First-principles data

When a neutral Ge vacancy (next to 2 Ge and 2 Sn) in Sn4SiGe3 [Pmm2] (32-atom cell) is calculated with DFT-PBEsol, the electronic density of states near the Fermi level (within about 0.4 eV) is 0.249 states/eV per atom.